OH-covered a-SiO₂ with 4.1 OH nm⁻², reaction O-H* + Si(nPr)Cl3 → O-SiCl3* + C3H8 (first ligand exchange), slab model with a 1.45 nm² lateral cell by r2SCAN+rVV10 (remark: one patch of a glass that a learned potential made) => TS distance between the H and C atoms that become bonded 1.45 Å, TS distance between the Si and O atoms that become bonded 1.78 Å, TS bond length of the O–H bond that is cleaved 1.14 Å, TS bond length of the Si–C bond that is cleaved 2.10 Å, lower bound on the imaginary frequency of the transition state 1125 cm⁻¹
(0001) surface of β-Si₃N₄ with 6.0 OH and 6.0 NH groups per square nanometre, reaction O-H* + Mo(cht)(CO)3 → O-Mo(CO)3(cht·H)* (Mo(cht)(CO)3 = tricarbonyl(cycloheptatriene)molybdenum), 1.50 nm² of surface per supercell by r2SCAN+rVV10 (remark: the slab has a lower form) => H–C separation at the saddle point for the bond that forms 1.41 Å, Mo–O separation at the saddle point for the bond that forms 2.31 Å, dTS(O–H) of the bond cleaved in the reaction 1.23 Å, lower bound on the imaginary frequency of the transition state 1173 cm⁻¹